HSE06 run on beta-CuI in P-3m1, (01-11)-oriented surface, Cu-terminated, with I beneath, from the bulk band edges finished: ionization energy = 5.81 eV; vs measured: CuI (F-43m): ionisation energy 5.2 eV
r2SCAN run on Ag₂Ba in P6/mmm, (10-10)-oriented surface, Ag-terminated, with Ba beneath finished: work function = 3.75 eV
HSE06 run on LaSi3N5 in P212121, (001) surface, ending in N over LaSiN, from the bulk band edges finished: electron affinity = 1.02 eV
r2SCAN run on PbCuPr in P6₃/mmc, (11-24)-oriented surface, PbCuPr-terminated, with PbCuPr beneath finished: tensile surface stress averaged over directions = 0.7 N/m
r2SCAN run on C-type Y₂O₃, Si_{Y}–Si_{Y} complex (remark: the host may rearrange around Si_Y–Si_Y(0); the host may rearrange around Si_Y–Si_Y(-2)) finished: transition level above valence band (0/-2) = 4.19 eV
r²SCAN+U run on SrAg2MnV2O8 in C2/c, (001) surface, ending in half a plane of SrO2 over V, O, AgO, O, Mn, O, AgO, O, V, SrO2 and V, from the bulk band edges finished: electron affinity = 2.67 eV
DD-RSH-CAM run on BaTeO₃ in P2₁/m, point defect Baᵢ (remark: further charges may be stable) finished: transition level above valence band (+2/+1) = 4.18 eV, transition level below conduction band (+2/+1) = 0.90 eV
HSE06 run on ZnGaInO₄ in P2/m, point defect Hᵢ, alloy with ordered site occupancy (remark: shallow levels aren't counted) finished: only stable charge = 1 e
r2SCAN run on CaAs₂O₆ in P-31m, neutral point defect V_{Ca}, Ca-rich chemical potentials finished: unrelaxed formation energy = 13.11 eV, change of net moment = 2 μB
r2SCAN run on B11 AgTi in P4/nmm, (101)-oriented surface, Ag-terminated, with Ti beneath finished: work function = 4.14 eV
r2SCAN run on BiRhS in P213, (110) surface, ending in S over Rh finished: surface energy = 1.05 J/m2
r²SCAN with HSE06 band edges run on ZnBaF₄ in Cmc2₁, point defect Znᵢ (remark: further charges may be stable) finished: transition level above valence band (+2/0) = 5.18 eV, transition level below conduction band (+2/0) = 1.96 eV
r2SCAN run on rhombohedral BiBaO₃, neutral point defect V_{O}, O-rich chemical potentials finished: unrelaxed formation energy = 2.81 eV, change of net moment = 0.0 μB
HSE06 run on LaBiCu2O2Se2 in P4mm, Mg on La's site finished: transition level above valence band (0/-1) = 0.01 eV, transition level below conduction band (0/-1) = 1.00 eV
HSE06 run on α-MgSO₄, point defect F_{O}, on the 8f position with (x, y, z) = (0, 0.25, 0.06) finished: transition level above valence band (+1/-1) = 3.74 eV, transition level below conduction band (+1/-1) = 4.05 eV
HSE06 run on Rb₄Th₂P₆Se₁₈ in P-1, point defect N_{Se}, crystallographic site 2i, (x, y, z) = (0.11, 0.27, 0.83) (remark: further charges may be stable) finished: transition level above valence band (+1/-1) = 0.51 eV, transition level below conduction band (+1/-1) = 1.82 eV
r²SCAN with HSE06 band edges run on La2ZnPtO6 in P21/c, Pt on La's site, in the growth that favours it most (remark: further charges may be stable) finished: formation energy with Fermi level in mid gap = 2.74 eV
r²SCAN with HSE06 band edges run on SrSiO₃ in Pm-3m, point defect V_{Si}, growth conditions giving the lowest defect formation energy finished: formation energy with Fermi level at valence band top (charge -4) = 10.53 eV
HSE06 run on ordered PbZr₀.₅Ti₀.₅O₃ in R3m, (11-20)-oriented surface, O-terminated, with half a layer of O and Pb₂ZrTiO₂ beneath, from the bulk band edges finished: electron affinity = 1.50 eV
r2SCAN run on magnetite (Fe3O4) in Fd-3m, (100) surface, ending in half a plane of Fe over Fe2O4 finished: outer atoms move out from slab middle (Fe) = -0.89 Å
r²SCAN with HSE06 band edges run on Rh2O3(II)-type Al₂O₃, point defect Alᵢ, growth conditions giving the lowest defect formation energy (remark: further charges may be stable) finished: formation energy with Fermi level in mid gap = 4.53 eV
r²SCAN with HSE06 band edges run on SrSi₇N₁₀ in Pc, point defect Hᵢ, growth conditions giving the lowest defect formation energy finished: formation energy with Fermi level at valence band top (charge +1) = -1.65 eV, formation energy with Fermi level at valence band top (charge -1) = 4.55 eV
r²SCAN with HSE06 band edges run on ScTeO₃F in Pnna, point defect Te_{Sc}, Wyckoff position 4d (0.07, 0.25, 0.25), growth conditions most favorable for the defect (remark: further charges may be stable) finished: formation energy with Fermi level in mid gap = 2.04 eV
r²SCAN+rVV10 run on NbHSeS in R3m finished: exfoliation energy = 21.9 meV/Å², exfoliation energy = 54 meV/atom, exfoliation energy from a better stacking = 22.6 meV/Å², layer step in vacuum level = 0.60 eV